DFT results

HSE06 ΔSCF on r2SCAN+rVV10 geometries predicts that an N atom (in C3H10N, which has no bond to the surface; bonded to 2 H and 2 C; donating 2 H bonds to O) of reacted HNEtMe (turned into C3H10N (with H from the slab, with no bond to the surface)) on α-cristobalite SiO2(101) surface with 4.9 single silanol groups per nm² (adsorption density 0.61 nm⁻²) (remark: not checked against measurements; other products may be lower) has a core-level N 1s binding-energy shift (relative to N bonded to H and 2 C in gaseous HNEtMe) of 2.29 eV.

PBEsol ΔSCF on r2SCAN geometries predicts that Pt on Al's site in wurtzite AlN [P63mc] (charge -3, atom: N with 3 Al at 1.78 to 1.82 Å and 1 Pt at 2.10 Å, 2.1 Å from the defect) (remark: such values missed their lab check) has a change in nitrogen 1s binding energy from its perfect-crystal value of -2.26 eV.

r2SCAN ΔSCF on r2SCAN+rVV10 geometries predicts that an N atom (in C3H3N2; bonded to H and 2 C) of reacted imidazole (split into C3H3N2 (on Mo) and H (on Mo)) on 0.5 ML O(3-fold hollow)/Mo(110)-(2×1) (adsorption density 0.89 nm⁻²) (remark: not checked against measurements; other products may be lower) has a core-level N 1s binding-energy shift (relative to N bonded to H and 2 C in gaseous imidazole, after adding the adsorbate-free surface's work function) of -1.49 eV, an initial-state part of the N 1s shift (relative to N bonded to H and 2 C in gaseous imidazole, after adding the adsorbate-free surface's work function) of 1.20 eV and a final-state (screening) part of the N 1s shift (relative to N bonded to H and 2 C in gaseous imidazole, after adding the adsorbate-free surface's work function) of -2.69 eV.

PBEsol ΔSCF on r2SCAN geometries predicts that Ge_Si-H_i in beta-Si3N4 (charge +1, atom: N with 1 H at 1.08 Å, 2 Si at 1.81 to 1.82 Å and 1 Ge at 1.92 Å, 1.1 Å from the defect) (remark: such values missed their lab check) has a ΔEB(N 1s) relative to the same site in the perfect lattice of 2.05 eV and a N 1s core-level shift with respect to the site-averaged pristine bulk value of 1.77 eV.

RPBE ΔSCF on r2SCAN+rVV10 geometries predicts that an N atom (in C4H12N2Ti; bonded to 2 C and Ti) of the adsorbed product of the step Ti(NMe2)3* → Ti(NMe2)2* + NMe2* (earlier: Ti(NMe2)4 dissociates at its bond to NMe2) on clean Ru(0001) (adsorption density 0.99 nm⁻²) (remark: not checked against measurements; the product may have lower forms; the hole is probably overscreened in this small cell) has a N 1s binding energy shift with respect to N bound to 2 C and one Ti in gas-phase TDMAT (work function of the adsorbate-free surface added) of -0.16 eV.

PBEsol ΔSCF on HSE06 geometries predicts that an N atom (bonded to 3 Si at 1.69 to 1.78 Å; 2.9 Å from the defect's centre; 6.5 Å into the amorphous Si3N4 from the interface) at an N vacancy (charge -1; 4.6 Å into the amorphous Si3N4 from the interface) in a stack of Si3N4 with an overlayer of SiO2 (remark: atoms' shifts narrowly missed their lab check; one small model of the interface) has a N 1s CLS vs. the same atom with the defect absent of -0.39 eV, an initial-state contribution to the N 1s core-level shift relative to the same atom without the defect of -0.27 eV and a final-state component of the N 1s CLS vs. the same atom in the defect-free cell of -0.12 eV.

r2SCAN ΔSCF on HSE06 geometries gives an N atom (bonded to 2 Si at 1.63 Å with an angle of 116°; 0.0 Å from the defect's centre; 3.8 Å into the amorphous Si4O5N2 from the interface) at an N dangling bond (backed by two Si) (charge -1; 3.8 Å into the amorphous Si4O5N2 from the interface) in a stack of Si4O5N2-on-silicon system with (001) substrate orientation (remark: atoms' shifts narrowly missed their lab check; one small model of the interface) a N 1s XPS peak shift toward higher binding energy from the average position inside the amorphous Si4O5N2 before the defect is introduced of -3.38 eV.

r2SCAN ΔSCF on HSE06 geometries predicts that an N atom (bonded to 1 Si at 1.90 Å and 3 Ga at 1.97 to 2.12 Å; 5.1 Å from the defect's centre; 0.6 Å into the Al0.25Ga0.75N from the interface at the N face (000-1) of Al0.25Ga0.75N) at an N vacancy (charge +1; 1.4 Å into the amorphous Si3N4 from the interface at the N face (000-1) of Al0.25Ga0.75N) in a stack of Al0.25Ga0.75N capped with Si3N4 on its polar surfaces (remark: atoms' shifts narrowly missed their lab check; one small model of the interface; atoms move off their sites) has a N 1s CLS vs. the same atom with the defect absent of 1.69 eV.

HSE06 ΔSCF on r2SCAN+rVV10 geometries gives an N atom (bonded to 2 C and Zr; accepting an H bond from O; one of 3 alike) of intact adsorbed Zr(NMe2)4 on OH-terminated amorphous InGaZnO4 (6.9 OH nm⁻²) (adsorption density 0.86 nm⁻²) (remark: not checked against measurements; one small patch, and a learned potential made the glass; the surface is metastable, as it has a lower form; at best metastable, as a reacted form is lower) a ΔEb(N 1s) vs. gas-phase Zr[N(CH3)2]4 (N bonded to 2 C and Zr) of -0.15 eV.

RPBE ΔSCF on r2SCAN+rVV10 geometries predicts that an N atom (bonded to 3 H, and to Ru of the surface) of intact adsorbed NH3 on bare RuAl(110) (coverage 1.00 per nm²) (remark: not checked against measurements) has a ΔEB(N 1s) relative to N bound to 3 H in NH3(g), with the adsorbate-free work function φ added to the Fermi-referenced EB of -0.74 eV.

PBEsol ΔSCF on r2SCAN geometries gives Ge on Si's site next to N on Si's site in diamond cubic Si [Fd-3m] (charge -1, atom: N with 3 Si at 1.83 Å, part of the defect) (remark: such values missed their lab check; one k-point can split like atoms by about 0.3 eV) a N 1s binding energy minus that of nitrogen substituting for silicon in charge state -1 of 0.00 eV.

r2SCAN ΔSCF on r2SCAN+rVV10 geometries gives an N atom (bonded to 2 C) of intact adsorbed 1,2,4-triazole on OH-terminated amorphous HfO2 (6.7 OH nm⁻²) (adsorption density 0.84 nm⁻²) (remark: not checked against measurements; one small patch, and a learned potential made the glass) a core-level N 1s binding-energy shift (relative to N bonded to 2 C in gaseous triazole) of -0.82 eV, an initial-state part of the N 1s shift (relative to N bonded to 2 C in gaseous triazole) of 0.56 eV and a final-state (screening) part of the N 1s shift (relative to N bonded to 2 C in gaseous triazole) of -1.38 eV.

PBEsol ΔSCF on r2SCAN+rVV10 geometries predicts that an N atom (bonded to 3 C, and to W of the surface; one of 2 alike) of intact adsorbed 1,3-dimethylimidazol-2-ylidene on bare W(110) (coverage 0.88 per nm²) (remark: not checked against measurements) has a core-level N 1s binding-energy shift (relative to N bonded to 3 C in gaseous IMe, after adding the adsorbate-free surface's work function) of -0.70 eV.

r2SCAN ΔSCF predicts that F on N's site in wurtzite GaN [P63mc] (charge +2, atom: N with 4 Ga at 1.89 to 1.97 Å, 3.2 Å from the defect) (remark: such values missed their lab check) has a change in nitrogen 1s binding energy from its perfect-crystal value of 0.96 eV, an initial-state N 1s binding-energy shift with respect to the pristine crystal of 0.96 eV and a final-state term of the N 1s CLS (referenced to the defect-free bulk) of 0.00 eV.

RPBE ΔSCF on r2SCAN+rVV10 geometries gives an N atom (bonded to 2 C and Al) of intact adsorbed Al(NMe2)3 on pristine NiAl(110) (adsorption density 1.08 nm⁻²) (remark: not checked against measurements; the hole is probably overscreened in this small cell) a core-level N 1s binding-energy shift (relative to N bonded to 2 C and Al in gaseous Al(NMe2)3, after adding the adsorbate-free surface's work function) of -1.16 eV.